| Crystal | Space group | System | Theory | Remark | Result |
|---|---|---|---|---|---|
| Ba-doped polar orthorhombic HfO2 (Pca2₁) with Ba on 3.12% of cation sites and charge-compensating vacancies on 1.56% of O sites | - | (111) film at 0% biaxial strain, one quasi-random Hf31BaO63 cell, uniform polarization reversal with oxygen crossing the cation planes, through Pbcm | DFT-LDA | the same calculation in r2SCAN+rVV10 missed its lab check; real films switch at far lower fields | theoretical intrinsic coercivity from the steepest slope of the polarization-reversal path, forward 22.1 MV/cm; ideal coercive field from the steepest point of the switching energy profile, backward 19.9 MV/cm |
| P at the Σ7 (321)[-111] symmetric tilt grain boundary in bcc W | - | interstitial, 5.32 solute atoms per nm² | LAK + Landauer transport | the same calculation in r2SCAN missed its lab check on pure metals' clean boundaries; may not be converged | additional specific resistance due to the solute 0.81 fΩ m²; AR 2.18 fΩ m²; average reflection probability R 61.3 %; area-normalised Landauer conductance, G/A 0.2808 ×10¹⁵ S/m² |
| NbRh | No. 51 | r2SCAN structure, axes b < c < a | r²SCAN + Boltzmann transport with a constant mean free path | not checked against measurements | transverse Lorentz-force magnetoresistance Δρ/ρ (mean over three axes, B × MFP = 100 T nm) 2.2 %; transverse Lorentz-force magnetoresistance Δρ/ρ (mean over three axes, B × MFP = 1000 T nm) 46 %; relative resistivity change from orbital motion in a longitudinal magnetic field, averaged over three axes at Bℓ = 100 T nm 0.61 %; relative resistivity change from orbital motion in a longitudinal magnetic field, averaged over three axes at Bℓ = 1000 T nm 9.7 % |
| non-crystalline In–Ga–Zn oxide with [In]:[Ga]:[Zn] = 3:1:1 | - | O vacancy (charge +1; the missing O was bonded to 3 In; nearest metals In at 2.1 Å, In at 2.1 Å, In at 2.1 Å, Ga at 3.5 Å and In at 3.8 Å) | LAK on r²SCAN geometries | not checked against measurements; a learned potential made the glass; this form is never the stable one in HSE06 | standard deviation of the complete electron paramagnetic resonance line shape from hyperfine coupling to indium, gallium and hydrogen nuclei 144.2 mT; rms width of the whole ESR spectrum from In, Ga and H hyperfine coupling with the dominant nucleus omitted 82.9 mT; spin participation ratio (as a fraction of a cell of about 170 atoms) 0.074 |
| reaction Ru(tmm)(CO)3* → Ru(tmm)(CO)2* + CO* on Ru(0001) precovered with 10.1 O per nm² | - | 1.59 nm² cell, tmm: trimethylenemethane | rev-vdW-DF2 | - | Ru–C distance in the transition state, breaking bond 2.72 Å; transition-state imaginary-mode wavenumber with immobile slab atoms, sign dropped 101 cm⁻¹; q_Bader(ads) at the TS -0.06 e; zero-point energy contribution to the forward activation barrier -0.01 eV |
| α-quartz SiO2 | - | Os_Si, net spin 2 μB at charge +2 and 1 μB at charge +1 | DD-r²SCAN | the spin is unsure; such barriers missed their lab check, and real ones can be far lower | classical activation energy for hole capture at charge +1, from the CC diagram 0.21 eV; Marcus barrier height for hole trapping at the defect with charge +1 0.14 eV |
| an isolated pair of neutral As and W atoms | - | lowest electronic state found, positive if the W end is positive | scalar-relativistic r²SCAN | - | dipole moment at a separation of 0.8 Å -0.26 D; dipole moment at a separation of 0.9 Å -0.22 D; dipole moment at a separation of 1 Å -0.15 D; dipole moment at a separation of 1.1 Å -0.07 D; dipole moment at a separation of 1.2 Å -1.17 D; dipole moment at a separation of 1.3 Å -1.37 D |
| CCCC* dissociation to 2 C2* on the Co/Si termination of CoSi(100) | - | - | optB88-vdW//rev-vdW-DF2 | the same calculation in rev-vdW-DF2 missed its lab check | activation barrier relative to the adsorbed reactant 1.14 eV |
| reaction of gaseous PtF6 with 5/4 Si2H6(g) to give solid PtSi, 3/2 SiF4(g) and 15/4 H2(g) | - | - | rev-vdW-DF2 | this method missed its lab check, putting depositions too far uphill | ΔE_elec of reaction -17.95 eV; reaction free energy ΔG(T = 200 °C, pi = 1 bar for each gas) -19.42 eV; reaction free energy ΔG(T = 300 °C, pi = 1 bar for each gas) -19.70 eV; reaction free energy ΔG(T = 400 °C, pi = 1 bar for each gas) -19.98 eV |
| the gas-phase dissociation GaMe(tBu) → GaMe + tBu | - | - | ωB97M-V//ωB97X-D3(BJ) | not checked against measurements | energy required to break the bond at T = 0 K 0.90 eV |
| a-InGaZnO4 at a low density of 5.53 g/cm³ | - | O atom (neighbours Ga at 1.93 Å (which has 4 O), Zn at 2.01 Å (4 O), Zn at 2.08 Å (4 O), In at 2.18 Å (5 O); 2.56 Å from the defect) at an O vacancy holding two H (charge 0; as two H on metals; the missing O was bonded to 3 In and 1 Ga; nearest metals Ga at 1.9 Å, In at 2.3 Å, In at 2.4 Å, In at 2.8 Å and In at 3.6 Å) | r2SCAN meta-GGA | not checked against measurements; a learned potential made the glass; includes a lasting rearrangement of the glass; with the core hole its sign may differ | initial-state ΔBE(O 1s) vs. the O mean in the defect-free film -0.18 eV; defect-induced initial-state shift in the O 1s binding energy of the same atom -0.80 eV |
| dissociative attachment process e + Hf(O)H → H⁻ + HfO in the gas phase | - | - | B2GP-PLYP-D3(BJ)//ωB97X-D3(BJ) | not checked against measurements | minimum energy thermochemically required for the reaction at 0 K 1.61 eV |